Simulation summary

gaseous AlH(NH2)2, name: diamidohydridoaluminium
functional: B2GP-PLYP-D3(BJ)//ωB97X-D3(BJ)
remark: not checked against measurements
adiabatic ionisation potential (AIP): 9.17 eV

gaseous Hf, name: hafnium atom
functional: ωB97M-V//ωB97X-D3(BJ)
remark: not checked against measurements; an atom's spin-orbit lowering may be too small; spin-contaminated
adiabatic ionisation potential (AIP): 6.46 eV

gaseous ReMe3, name: trimethylrhenium
functional: B2GP-PLYP-D3(BJ)//ωB97X-D3(BJ)
remark: not checked against measurements
adiabatic ionisation potential (AIP): 6.50 eV
EA (adiabatic): 0.51 eV
vertical electron detachment energy of the anion: 1.16 eV

gaseous RhH, name: rhodium monohydride
functional: B2GP-PLYP-D3(BJ)//ωB97X-D3(BJ)
remark: not checked against measurements
adiabatic ionisation potential (AIP): 8.47 eV

gaseous BF3(NHMe2), name: (dimethylamine)trifluoroboron
functional: ωB97M-V//ωB97X-D3(BJ)
remark: not checked against measurements
ionization energy (adiabatic, cation in loosely held pieces): 9.17 eV

gaseous PtCl, name: platinum monochloride
functional: r2SCAN-D4//ωB97X-D3(BJ)
remark: not checked against measurements; includes a large, rough spin-orbit shift
adiabatic ionisation potential (AIP): 9.35 eV
vertical electron affinity: 2.38 eV
EA (adiabatic): 2.38 eV
vertical electron detachment energy of the anion: 2.39 eV

gaseous GaHMe2, name: hydridodimethylgallium
functional: CCSD(T)//ωB97X-D3(BJ)
remark: not checked against measurements
adiabatic ionisation potential (AIP): 9.00 eV

gaseous TiF4(CO), name: carbonyltetrafluorotitanium
functional: ωB97M-V//ωB97X-D3(BJ)
remark: not checked against measurements; DFT may falsely share the charge between the ion's pieces
ionization energy (adiabatic, cation in loosely held pieces): 12.38 eV

gaseous SnF2(NH2), name: amidodifluorotin
functional: ωB97M-V//ωB97X-D3(BJ)
remark: not checked against measurements; a structure keeps a stray imaginary mode
adiabatic ionisation potential (AIP): 8.78 eV

gaseous SnCl4(py), name: tetrachloro(pyridine)tin
functional: r2SCAN-D4//ωB97X-D3(BJ)
remark: not checked against measurements; DFT may falsely share the charge between the ion's pieces
ionization energy (adiabatic, cation in loosely held pieces): 9.07 eV

gaseous Rh(OAc)2, name: bis(acetato)rhodium
functional: ωB97M-V//ωB97X-D3(BJ)
remark: not checked against measurements; a ground state's spin is unsure
adiabatic ionisation potential (AIP): 8.67 eV

gaseous (CF3CO)2O, name: trifluoroacetic anhydride
functional: r2SCAN-D4//ωB97X-D3(BJ)
adiabatic ionisation potential (AIP): 10.63 eV

gaseous CoCl2(OH), name: dichloro(hydroxo)cobalt
functional: ωB97M-V//ωB97X-D3(BJ)
remark: not checked against measurements; unsure, as CCSD(T) disagrees
adiabatic IE with rearrangement upon ionization: 10.35 eV

gaseous SnF3(PMe3), name: trifluoro(trimethylphosphine)tin
functional: ωB97M-V//ωB97X-D3(BJ)
remark: not checked against measurements
ionization energy (adiabatic, cation in loosely held pieces): 4.87 eV

gaseous NFCl2, name: dichlorofluoroamine
functional: CCSD(T)//ωB97X-D3(BJ)
remark: not checked against measurements
adiabatic ionisation potential (AIP): 10.40 eV
vertical electron affinity: 0.37 eV
EA_ad (anion is a loosely bound fragment complex): 2.22 eV

gaseous IrCl(OH), name: chloro(hydroxo)iridium
functional: B2GP-PLYP-D3(BJ)//ωB97X-D3(BJ)
remark: not checked against measurements; a ground state's spin is unsure
adiabatic ionisation potential (AIP): 9.36 eV

gaseous GaH, name: gallium monohydride
functional: CCSD(T)//ωB97X-D3(BJ)
remark: not checked against measurements
adiabatic ionisation potential (AIP): 8.50 eV
vertical electron affinity: 0.10 eV

gaseous VO(OH)3, name: trihydroxooxovanadium
functional: B2GP-PLYP-D3(BJ)//ωB97X-D3(BJ)
remark: not checked against measurements
adiabatic ionisation potential (AIP): 11.13 eV
vertical electron affinity: -0.08 eV
EA (adiabatic): 1.04 eV
vertical electron detachment energy of the anion: 1.90 eV

gaseous SiH2(Me-amd), name: (N,N'-dimethylacetamidinato)dihydridosilicon
functional: ωB97M-V//ωB97X-D3(BJ)
remark: not checked against measurements
adiabatic ionisation potential (AIP): 4.28 eV

gaseous TiClI, name: chloroiodotitanium
functional: B2GP-PLYP-D3(BJ)//ωB97X-D3(BJ)
remark: not checked against measurements
adiabatic ionisation potential (AIP): 7.91 eV

gaseous CF3CCH2
functional: ωB97M-V//ωB97X-D3(BJ)
remark: not checked against measurements
adiabatic ionisation potential (AIP): 9.10 eV

gaseous InH(OSiMe3), name: hydrido(trimethylsiloxo)indium
functional: ωB97M-V//ωB97X-D3(BJ)
remark: not checked against measurements
adiabatic ionisation potential (AIP): 6.72 eV

gaseous IrClBr2, name: dibromochloroiridium
functional: ωB97M-V//ωB97X-D3(BJ)
remark: not checked against measurements; a ground state's spin is unsure
adiabatic ionisation potential (AIP): 9.43 eV
EA (adiabatic): 3.55 eV
vertical electron detachment energy of the anion: 3.68 eV

gaseous ZrF3(NH3), name: amminetrifluorozirconium
functional: ωB97M-V//ωB97X-D3(BJ)
remark: not checked against measurements
adiabatic ionisation potential (AIP): 5.96 eV

gaseous OsCp2, name: bis(cyclopentadienyl)osmium
functional: ωB97M-V//ωB97X-D3(BJ)
remark: not checked against measurements
adiabatic ionisation potential (AIP): 6.85 eV

gaseous GaH2(NH2), name: amidodihydridogallium
functional: B2GP-PLYP-D3(BJ)//ωB97X-D3(BJ)
remark: not checked against measurements
adiabatic ionisation potential (AIP): 9.14 eV

gaseous OsO, name: osmium monoxide
functional: B2GP-PLYP-D3(BJ)//ωB97X-D3(BJ)
remark: not checked against measurements; a ground state's spin is unsure; lacks the spin-orbit correction
adiabatic ionisation potential (AIP): 8.86 eV
vertical electron affinity: 1.44 eV
EA (adiabatic): 1.98 eV

gaseous NiF3, name: nickel trifluoride
functional: CCSD(T)//ωB97X-D3(BJ)
remark: not checked against measurements; a ground state's spin is unsure
adiabatic ionisation potential (AIP): 13.60 eV

gaseous SnMe2(OSiH3), name: dimethyl(siloxo)tin
functional: ωB97M-V//ωB97X-D3(BJ)
remark: not checked against measurements
adiabatic ionisation potential (AIP): 6.71 eV

gaseous InCl(OEt), name: chloro(ethoxo)indium
functional: r2SCAN-D4//ωB97X-D3(BJ)
remark: not checked against measurements; the ion is at best metastable
adiabatic ionisation potential (AIP): 7.63 eV

gaseous PH2Me, name: methylphosphine
functional: PBE0-D3(BJ)//ωB97X-D3(BJ)
remark: not checked against measurements
adiabatic ionisation potential (AIP): 8.80 eV

gaseous SiCl(OSiMe3), name: chloro(trimethylsiloxo)silicon
functional: ωB97M-V//ωB97X-D3(BJ)
remark: not checked against measurements
adiabatic ionisation potential (AIP): 8.75 eV